Simulation summary

β-Ga2O3–β-Al0.75In0.5Ga0.75O3 heterointerface, pseudomorphic on β-Ga2O3(001) by a dielectric-dependent hybrid with spin–orbit coupling (remark: this method failed a lab check: barrier for holes) => valence band offset ΔE_v (positive if lower in β-Al0.75In0.5Ga0.75O3) -0.112 eV
InP(001)–La interface by r2SCAN with HSE06 band edges (remark: this method failed a lab check: a barrier's change between two contacts on one III–V crystal; this method failed a lab check: a barrier's change between two nitrides or other such compounds on Si or Ge) => n-SBH -0.0589 eV, p-SBH 1.39 eV
BaO(100) [Fm-3m]/Si(110) [Fd-3m], fit 3 by r2SCAN+rVV10 with HSE06 band edges => valence band offset ΔE_v (positive if lower in Si) -1.71 eV, conduction band offset ΔE_c (positive if lower in Si) 0.406 eV
Tl2O(0001) [R-3m] grown on Ba4Ta2O9(0001) [P63/m] by r2SCAN+rVV10 => interfacial work of separation 0.226 J m-2, d_min (film–substrate) 3.59 Å, interface dipole potential step ΔV 0.493 eV
BN(110) [F-43m]/HfO2(010) [Pbca], fit 4 by r2SCAN+rVV10 with HSE06 band edges => valence band offset ΔE_v (positive if lower in HfO2) 2.75 eV, conduction band offset ΔE_c (positive if lower in HfO2) 2.53 eV
monolayer antimonene on NiSi2(111) by r2SCAN+rVV10 (remark: the sheet didn't stay whole) => energy per unit area to separate the interface into unrelaxed slabs 1.06 J m-2, interfacial separation d_int 2.39 Å, contact work function 4.75 eV, vacuum level shift on adding the 2D layer -0.284 eV
InAs(100) [F-43m] grown on SrS(100) [Fm-3m] by r2SCAN+rVV10 => interfacial work of separation 0.711 J m-2, d_min (film–substrate) 2.71 Å, interface dipole potential step ΔV 1.45 eV
BaO(100) [Fm-3m]/Sr2Ge(001) [Pnma] by r2SCAN+rVV10 with HSE06 band edges => valence band offset ΔE_v (positive if lower in Sr2Ge) -3.01 eV, conduction band offset ΔE_c (positive if lower in Sr2Ge) -0.565 eV
ZnTe(110) [F-43m] with a Ru(10-10) [P63/mmc] overlayer by r2SCAN+rVV10 with HSE06 band edges (remark: this method failed a lab check: a barrier's change between two metals on one substrate) => n-SBH 0.837 eV, p-SBH 1.20 eV
Pt(111) [Fm-3m] grown on CdAs2(100) [I4122], fit 2 by r2SCAN+rVV10 (remark: this method failed a lab check: work of separation) => interfacial work of separation 1.90 J m-2
BaZrN2(001) [P4/nmm]/InAs(110) [F-43m] by r2SCAN+rVV10 with HSE06 band edges => valence band offset ΔE_v (positive if lower in InAs) -0.289 eV, conduction band offset ΔE_c (positive if lower in InAs) 1.40 eV
Pt(111)/ZnWO4(010) interface by r2SCAN+rVV10 (remark: this method failed a lab check: a work of adhesion's change between two substrates) => interfacial work of separation 0.820 J m-2, adhesion energy W_ad (capped at twice the metal's surface energy) 0.817 J m-2, contact angle 128 degrees
Im-3m Ta(100) on Fm-3m CaS(100), fit 2 by r2SCAN+rVV10 => d_min (film–substrate) 2.59 Å, interface dipole potential step ΔV 2.13 eV
P63/mmc InGaO3(10-10) on Cmcm BaZnOS(110) by r2SCAN+rVV10 => interfacial work of separation 1.21 J m-2, d_min (film–substrate) 1.90 Å, interface dipole potential step ΔV 0.597 eV
AuZnAl (space group F-43m) by r2SCAN meta-GGA => ΔE_f -0.3 eV per atom
CdMgS (87.5% Cd)–MgS heterointerface, pseudomorphic on Cd0.875Mg0.125S(001) by HSE06 with spin–orbit coupling => conduction band offset ΔE_c (positive if lower in Cd0.875Mg0.125S) 1.32 eV, valence band offset ΔE_v (positive if lower in MgS) 0.662 eV, calculated band gap of Cd0.875Mg0.125S 2.35 eV, calculated band gap of MgS 4.33 eV
Mg(0001) [P63/mmc] grown on NdPt2(110) [Fd-3m], fit 2 by r2SCAN+rVV10 => interfacial work of separation 2.76 J m-2, d_min (film–substrate) 2.55 Å, contact potential 0.244 eV
MoS2(0001) [P63/mmc]/Be2C(111) [Fm-3m] by r2SCAN+rVV10 with HSE06 band edges => valence band offset ΔE_v (positive if lower in Be2C) -0.547 eV, conduction band offset ΔE_c (positive if lower in Be2C) -1.01 eV
MnTe(0001) [P63/mmc] with a NiB(110) [Cmcm] overlayer, fit 3 by r2SCAN+rVV10 with HSE06 band edges (remark: this method failed a lab check: a barrier's change between two metals on one substrate) => n-SBH 1.02 eV, p-SBH 0.0464 eV
NdS2(100) [P21/c] grown on SrTiO3(100) [Pm-3m] by r2SCAN+rVV10 => interfacial work of separation 0.953 J m-2, d_min (film–substrate) 2.60 Å, interface dipole potential step ΔV -0.384 eV
GaAs(110) [F-43m] with a ScGe(010) [Cmcm] overlayer by r2SCAN+rVV10 with HSE06 band edges (remark: this method failed a lab check: a barrier's change between two metals on one substrate) => n-SBH 0.870 eV, p-SBH 0.436 eV
Nb(110)/Ti2N(101) interface by r2SCAN+rVV10 => interfacial work of separation 3.58 J m-2, adhesion energy W_ad (capped at twice the metal's surface energy) 3.58 J m-2, contact angle 63.6 degrees, equilibrium interface separation d_eq 1.89 Å
TlBiTe2(10-14) [R-3m] grown on MgSb2O6(100) [P42/mnm] by r2SCAN+rVV10 => interfacial work of separation 0.810 J m-2, d_min (film–substrate) 2.33 Å, interface dipole potential step ΔV -1.47 eV
R-3m Ti8C5(0001) on R3m Sb2TeSe2(0001) by r2SCAN+rVV10 => d_min (film–substrate) 2.67 Å
MgI2(0001) [P-3m1]/Ge(111) [Fd-3m], fit 2 by r2SCAN+rVV10 with HSE06 band edges => valence band offset ΔE_v (positive if lower in Ge) -2.08 eV, conduction band offset ΔE_c (positive if lower in Ge) 1.39 eV
dititanium carbide (Ti2C) (space group P42/mnm) by r2SCAN meta-GGA => density ρ 4.54 g/cm3, formation energy with respect to competing phases 20 meV per atom, cohesive energy 6.39 eV per atom, Fermi-level density of states 0.62 per eV per atom
BaCeO3(010) [Pnma] with an Ag(100) [Fm-3m] overlayer by r2SCAN+rVV10 with HSE06 band edges (remark: this method failed a lab check: a barrier's change between two metals on one substrate) => n-SBH 1.47 eV, p-SBH 2.43 eV
Si3N4(10-10) [P31c]/Si(100) [Fd-3m], fit 2 by r2SCAN+rVV10 with HSE06 band edges => valence band offset ΔE_v (positive if lower in Si) -2.69 eV, conduction band offset ΔE_c (positive if lower in Si) 2.34 eV [measured: the interface of Si with Si3N4 (amorphous): valence band offset 1.7 eV (in size, film, both layers hydrogenated amorphous, approximate, XPS), conduction band offset 2.1 eV (Si3N4's edge is the higher, film)]
Al2SbAs (space group I-42d), (103) surface by r2SCAN+rVV10 => surface energy γ 1.0 J m-2
Cmce Ga(111) on I41md NbAs(101) by r2SCAN+rVV10 => interfacial work of separation 2.25 J m-2, d_min (film–substrate) 2.52 Å, contact potential -0.120 eV
HfO2(111) [Fm-3m] with a NbSe2(0001) [P63/mmc] overlayer, fit 2 by r2SCAN+rVV10 with HSE06 band edges (remark: this method failed a lab check: a barrier's change between two metals on one substrate) => n-SBH 3.43 eV, p-SBH 2.00 eV
Sc4C2S (space group Cmcm) by r2SCAN meta-GGA => density ρ 3.61 g/cm3, formation energy with respect to competing phases 52 meV per atom, cohesive energy 5.99 eV per atom, Fermi-level density of states 0.36 per eV per atom